α-cristobalite SiO2(101) surface with 4.9 single silanol groups/nm², reaction In-O-H* + SiH3(NiPr2) → In-O-SiH3* + HNiPr2 (next cycle's ligand exchange; following O-H* + InMe3 → O-InMe2* + CH4 and then O-InMe2* + H2O → O-InMe(OH)* + CH4 and then O-InMe(OH)* + H2O → O-In(OH)2* + CH4; the grafted In is bonded to one O and one OH of the surface), cell area 1.63 nm² / rev-vdW-DF2//r2SCAN+rVV10 (remark: r2SCAN+rVV10 missed its lab check on barriers; a barrierless path may exist; a lower path may exist; other bonds change too; the starting surface has a lower form) / Ea,rev (from adsorbed products): 1.47 eV / effective barrier with desorption included (largest climb from any state to a later one along the reaction path): 1.33 eV
GaN(0001), with three Cl for every four top Ga atoms, ligand transfer Cl* + HCOOH → HCOO* + HCl, which hands HCOO to a top Ga atom (originally bonded to 3 N and 2 Cl), 1.05 nm² cell / rev-vdW-DF2//r2SCAN+rVV10 (remark: r2SCAN+rVV10 missed its lab check on barriers; a higher saddle may lie on the way; other bonds change too; the polar slab has an unscreened field) / Ea,rev (from the adsorbed products): 0.07 eV